r²SCAN gives Al4Zn9Sb4Se9 (space group I-4) a bulk elastic modulus of 58 GPa.
r²SCAN+rVV10 predicts that BiSnRh3 (space group P-6m2) has a bulk elastic modulus of 163 GPa.
r²SCAN+rVV10 predicts that TlBaSn2N2 (space group P-3m1) has a bulk elastic modulus of 46 GPa.
r²SCAN predicts that Ti5RbO8 (space group C2/m) has a bulk elastic modulus of 115 GPa.